{"formula": "lanthanum platinum zinc boride (La3Pt9ZnB2)", "sg": "P-3m1", "case": "carbon substitutional on boron (C_B), 1 in 4", "xc": "MACE-MPA-0 (machine-learned potential)", "substitution energy E_sub [eV]": 2.5}
{"formula": "ordered PbS0.875Se0.125", "sg": "Cmmm", "case": "phosphorus substitutional on sulfur (P_S) (site 2 of 3), 1 in 14", "xc": "LDA", "substitution energy E_sub [eV]": 1.7}
{"formula": "SrAl intermetallic", "sg": "Cmcm", "case": "cadmium substitutional on aluminum (Cd_Al) (4-fold site), 1 in 16", "xc": "HSE06", "substitution energy E_sub [eV]": -0.2}
{"formula": "Y8GeAs3Te4", "sg": "R-3m", "case": "selenium substitutional on tellurium (Se_Te) (site 1 of 2), 1 in 8", "xc": "PET-OMat-S (machine-learned potential)", "substitution energy E_sub [eV]": -0.6}
{"formula": "NaIBr2", "sg": "P63/mmc", "case": "Se substituting for Br, 1 in 16", "xc": "HSE06", "remark": "doubtful: it includes the strain energy of another functional's geometry", "substitution energy E_sub [eV]": 1.8}
{"formula": "V6IrNi", "sg": "Pm-3", "case": "Mn substituting for Ni, 1 in 4", "xc": "optPBE-vdW", "remark": "doubtful: it includes the strain energy of another functional's geometry", "substitution energy E_sub [eV]": -0.3}
{"formula": "W2C", "sg": "Pbcn", "case": "Cr substituting for W, 1 in 16", "xc": "r2SCAN", "substitution energy E_sub [eV]": 0.3}
{"formula": "CaNi2P2O8", "sg": "R-3", "case": "Na substituting for Ca, 1 in 4", "xc": "r2SCAN+rVV10", "substitution energy E_sub [eV]": 4.9}